{"formula": "nickel disilicide (NiSi2)", "sg": "Fm-3m", "case": "F randomly substituted for Si, 5.8 per 100 lattice sites, or 9% of the Si sites", "xc": "r²SCAN on PBEsol geometries", "remark": "many defects may have changed form on relaxing; not fully relaxed", "approx. Ni share of PDOS(EF) [%]": 67, "approx. Si share of PDOS(EF) [%]": 30, "approx. F share of PDOS(EF) [%]": 3}
{"formula": "low-cristobalite SiO2(101) (single-silanol coverage: 4.9 nm⁻²)", "case": "band of the O-H stretch of OH bonded to Si (one mode per cell) at the reacting site before the step B-O-H* + Hf(NMe2)4 → B-O-Hf(NMe2)3* + HNMe2 (earlier: BCl3 binds at O-H and loses Cl as HCl, then H2O replaces the grafted group's Cl with OH, releasing HCl (twice)), 1.6 nm² cell", "xc": "r²SCAN+rVV10", "remark": "such values missed their lab check in r2SCAN+rVV10", "harm. freq. [1/cm]": 3769, "band position with Morse anharmonic correction [1/cm]": 3579, "ν̃_harm with H replaced by ²H [1/cm]": 2745}
{"formula": "an O vacancy in amorphous InGaZnO4 of low density (5.24 g/cm³)", "case": "168-atom sample no. 3", "xc": "r²SCAN + transition-state theory", "remark": "a learned potential made the glass; not checked against measurements; corrected for the glass's own relaxation", "log10 of the defect diffusion coefficient in cm²/s for charge state +2 at 100 °C": -19.5, "log10 of the defect diffusion coefficient in cm²/s for charge state +2 at 200 °C": -15.4, "log10 of the defect diffusion coefficient in cm²/s for charge state +2 at 300 °C": -12.8, "log10 of the defect diffusion coefficient in cm²/s for charge state +2 at 400 °C": -10.9}
{"formula": "aminated (001) surface of monoclinic HfO2 with 3.8 bridging NH2 and 3.8 bridging OH groups per nm²", "case": "C atom (in CO2; bonded to 2 O, and to N of the surface) of reacted CO2 (turned into CH2NO2 (with NH2 from the slab, on Hf)), coverage 0.95 per nm²", "xc": "PBEsol ΔSCF on r²SCAN+rVV10 geometries", "remark": "not checked against measurements; the surface is metastable, as it has a lower form; other products may be lower; less sure, as electrons probably drifted into a level that the hole pulls down", "ΔBE(C 1s) vs. gas-phase CO2 (reference C bonded to 2 O) [eV]": -3.36}